Simulation summary

Formula  Case  Method  Remark  Result
bilayer of PtSSe (S-Pt-Se from the bottom) midway between AbC AcB and AbC BaC stacking  sites lettered from the bottom, anions in capitals  optB86b-vdW  not checked against measurements  electrostatic potential step (vacuum above minus below) 1194.5 mV
bilayer of SnSSe (S-Sn-Se from the bottom) midway between AbC AcB and AbC BaC stacking  sites lettered from the bottom, anions in capitals  rev-vdW-DF2  not checked against measurements  electrostatic potential step (vacuum above minus below) 560.5 mV
ZrSSe (S-Zr-Se from the bottom) on SnS2 bilayer in AbC CbA stacking  sites lettered from the bottom, anions in capitals, strained to a common lattice  optB86b-vdW  not checked against measurements  electrostatic potential step (vacuum above minus below) -103.5 mV
antiparallel (AP) GaSe-type AlSe on SnS2, stacked AbC BaaB from bottom to top  sites lettered from the bottom, anions in capitals, strained to a common lattice  optB86b-vdW  not checked against measurements  electrostatic potential step (vacuum above minus below) 90.0 mV; interlayer shear mode of rigid layers 16.1 cm-1; interlayer breathing mode of rigid layers 30.7 cm-1
AbC AcB-stacked ZrSSe on ZrS2, with ZrSSe ordered S-Zr-Se from the bottom  sites lettered from the bottom, anions in capitals, strained to a common lattice  rev-vdW-DF2  not checked against measurements  electrostatic potential step (vacuum above minus below) 18.5 mV; interlayer shear mode of rigid layers 15.3 cm-1; interlayer breathing mode of rigid layers 37.4 cm-1
AbC AcB-stacked ZrSSe on PtSe2, with ZrSSe ordered S-Zr-Se from the bottom  sites lettered from the bottom, anions in capitals, strained to a common lattice  HSE06-D3(BJ) on r2SCAN+rVV10 geometries  not checked against measurements  electrostatic potential step (vacuum above minus below) 67.4 mV
antiparallel CdI2 homobilayer with the stacking sequence AbC AcB  sites lettered from the bottom, anions in capitals  r2SCAN+rVV10  not checked against measurements  electrostatic potential step (vacuum above minus below) 2.2 mV; mean electrostatic potential at the upper layer's atoms minus the lower's 3.3 mV; electron transfer from the lower layer to the upper -0.10 ×10¹² cm⁻²
monolayer SnSSe on monolayer ZrSe2, Se-Sn-S from the bottom, in the stacking halfway between AbC AcB and AbC BaC  sites lettered from the bottom, anions in capitals, strained to a common lattice  HSE06-D3(BJ) on r2SCAN+rVV10 geometries  not checked against measurements  electrostatic potential step (vacuum above minus below) -296.4 mV
bilayer of GaSe-type GaInSe2 (Se-In-Ga-Se from the bottom) on SnSe2 in AbC BccB stacking  sites lettered from the bottom, anions in capitals, strained to a common lattice  optB86b-vdW  not checked against measurements  electrostatic potential step (vacuum above minus below) 305.4 mV; interlayer shear mode of rigid layers 13.5 cm-1; interlayer breathing mode of rigid layers 25.8 cm-1
bilayer of GaSe-type GaInSe2 (Se-Ga-In-Se from the bottom) on ZrSe2 in AbC AbbA stacking  sites lettered from the bottom, anions in capitals, strained to a common lattice  rev-vdW-DF2  not checked against measurements  electrostatic potential step (vacuum above minus below) -206.3 mV; interlayer shear mode of rigid layers 16.5 cm-1; interlayer breathing mode of rigid layers 28.6 cm-1
a 5-layer stack of H-MoTe2 in AbA BcB AbA BcB CaC stacking  sites lettered from the bottom, anions in capitals  HSE06-D3(BJ) on r2SCAN+rVV10 geometries  not checked against measurements  electrostatic potential step (vacuum above minus below) -105.8 mV; out-of-plane 2D polarization (positive upward) -0.937 pC/m
HfSSe (Se-Hf-S from the bottom) on HfSe2 bilayer in AbC CbA stacking  sites lettered from the bottom, anions in capitals, strained to a common lattice  HSE06-D3(BJ) on r2SCAN+rVV10 geometries  not checked against measurements  electrostatic potential step (vacuum above minus below) 68.5 mV
BP/MoSSe heterobilayer (BP above, MoSSe ordered S–Mo–Se bottom to top) in the AbA Ba stacking  sites lettered from the bottom, anions in capitals, strained to a common lattice  HSE06-D3(BJ) on r2SCAN+rVV10 geometries  not checked against measurements  electrostatic potential step (vacuum above minus below) 859.6 mV
an antiparallel bilayer of CdI2-type ZnBr2 on SnSe2 in AbC BaC stacking  sites lettered from the bottom, anions in capitals, strained to a common lattice  HSE06-D3(BJ) on r2SCAN+rVV10 geometries  not checked against measurements  electrostatic potential step (vacuum above minus below) 76.1 mV
ZrSSe on HfSe2 with the S plane at the interface (S-Zr-Se upward), AbC AbC stacking  sites lettered from the bottom, anions in capitals, strained to a common lattice  HSE06-D3(BJ) on r2SCAN+rVV10 geometries  not checked against measurements  electrostatic potential step (vacuum above minus below) -60.2 mV
HfSSe on HfS2 with the Se plane at the interface (Se-Hf-S upward), AbC BcA stacking  sites lettered from the bottom, anions in capitals, strained to a common lattice  HSE06-D3(BJ) on r2SCAN+rVV10 geometries  not checked against measurements  electrostatic potential step (vacuum above minus below) 39.3 mV